{"formula": "gaseous SnH3(SMe)⁻", "case": "doublet, anion of: trihydrido(methanethiolato)tin", "xc": "ωB97X-D3(BJ)", "max. Hirshfeld spin on one terminal H atom at the central Sn": 0.17, "Hirshfeld spin population on the methanethiolato ligand": 0.31}
{"formula": "gaseous SnH3(iPr)⁻", "case": "doublet, anion of: trihydrido(isopropyl)tin", "xc": "ωB97X-D3(BJ)", "remark": "the ion is at best metastable", "max. Hirshfeld spin on one terminal H atom at the central Sn": 0.22, "Hirshfeld spin population on the isopropyl ligand": 0.04}
{"formula": "gaseous SnH2(OH)", "case": "name: dihydrido(hydroxo)tin", "xc": "ωB97X-D3(BJ)", "max. Hirshfeld spin on one terminal H atom at the central Sn": 0.09, "Hirshfeld fragment spin population ρ_spin of the hydroxo ligand": 0.10}